Simulation summary

Calculations on a surface Al atom (bonded to 3 N, and to F of the adsorbate; 0.1 Å below the adsorbate-free surface's top heavy atom) beside intact adsorbed SF6 on bare AlN(10-10) (coverage 1.08 per nm²) with r2SCAN+rVV10 (remark: at best metastable, as a reacted form is lower) yield a min. Al-N bond distance of 1.77 Å, a maximum bond distance r_max(Al–N) of 1.85 Å and an aluminum–fluorine bond distance to the adsorbate of 2.13 Å.